Computed values

Calculations on KTl2Sn2Br7 (#44) with r2SCAN+rVV10 yield a hole mass (along a) of 0.13 m_e.
With r²SCAN, we obtain for Sr2BiAlO6 (#87) a mean electron effective mass of 0.40 m_e.
With r2SCAN shifted to the HSE06 gap, we obtain for Sr2Cu3O4Cl2 (I4/mmm) a refractive index at long wavelengths of 1.97, an electronic permittivity of 3.88, a refractive index at 589 nm of 2.07, a birefringence at long wavelengths of 0.372, a birefringence at 589 nm of 0.484 and an onset of direct absorption at 1 per μm of 3.59 eV.
With r²SCAN, we obtain for FeCuGe (#129) an interband ε2 (3 eV) of 14 and an interband ε2 (5 eV) of 9.5.
Calculations on KLiSrCl4 (P21/m) with r2SCAN+rVV10 yield a mean electron effective mass of 0.47 m_e.
Calculations on NbNiRuGa (#119) with r²SCAN yield a bulk modulus of 221 GPa.
With r²SCAN, we obtain for Sr2Ni6B (#225) a plasma frequency of 3.41 eV, a rms Fermi velocity of 4.57 ×10⁵ m/s and a resistivity times mean free path of 22.2 ×10⁻¹⁶ Ω m².
With r²SCAN, we obtain for La2MgRh3Sb4 (#115) an interband ε2 (3 eV) of 11 and an interband ε2 (5 eV) of 7.9.
Calculations on Ru3Al2B2 (#65) with r²SCAN yield an interband ε2 (3 eV) of 11 and an interband ε2 (5 eV) of 7.4.
Calculations on SrPuI6 (#15) with r2SCAN+rVV10 yield a field gradient Vzz (Sr) of 1.49 ×10²¹ V/m², a field gradient's asymmetry (Sr) of 0.44, a quadrupole coupling size (Sr) of 11.0 MHz and a highest NQR line (Sr) of 1.80 MHz.
Calculations on La4Al6O15 (C2/c) with r²SCAN yield a mean Bader charge (La) of 2.23 e, a mean Bader charge (Al) of 2.55 e and a mean Bader charge (O) of -1.61 e.
With r²SCAN, we obtain for BaCuZn3 (Cmcm) a field gradient Vzz (Ba) of -12.5 ×10²¹ V/m², a field gradient's asymmetry (Ba) of 0.21, a quadrupole coupling size (Ba) of 71.4 MHz, a highest NQR line (Ba) of 36.0 MHz, a field gradient Vzz (Cu) of -3.65 ×10²¹ V/m² and a field gradient's asymmetry (Cu) of 0.02.